DFT results

With PET-OMat-S (machine-learned potential), we obtain for SnIn3 (I4/mmm) an enthalpy of formation of -0.01 eV/atom.

Calculations on HgBeS2 (P3m1) with PET-MAD-S 1.6 (machine-learned potential) yield an elastic stiffness constant C44 of 27.07 GPa, a Poisson's ratio (Voigt–Reuss–Hill average) of 0.312, a polycrystalline longitudinal elastic wave velocity v_l of 4.303 km s⁻¹, a polycrystalline transverse sound velocity of 2.251 km s⁻¹ and a θ_D from elastic constants of 278.0 K.

Calculations on CsO (Immm) ((001) in-plane biaxial strain of +2.4%) with r2SCAN yield a strain energy of 4.073 meV per atom and an average in-plane stress (tensile positive) of 1.140 GPa.

Calculations on YRh3Al (Pm-3m) with MS2 yield an electronic DOS in a window of about ±0.2 eV centered on the Fermi energy of 0.861 states/eV per atom.